According to optB86b-vdW on r2SCAN geometries, Mg_i in Ta4N5 (I4/m, no. 87) (remark: not checked against measurements) has an E_sol(Mg) vs. bulk Mg of -0.51 eV.
At the r²SCAN level, a free-standing (0001) slab, 1.16 nm thick, of Al3Ir (P63/mmc, no. 194) (9-atomic-layer slab, Al-terminated on both sides, unrelaxed spacing of 1.32 Å to the subsurface Al/Ir layer, T = 300 K, transport along [1-100]) (remark: not checked against measurements; magnetic here, unlike the bulk, perhaps spuriously) shows a width-normalised Sharvin conductance G_Sh/W of 5.89 G₀/nm, a ballistic electrical conductance divided by cross-section area of 0.393 ×10¹⁵ S/m², a per-area ballistic conductance ratio (G/A)/(G/A)_bulk of 1.68, a conductivity relative to bulk at the same constant relaxation time of 2.06 and a majority-spin fraction of the ballistic conductance of 69 %.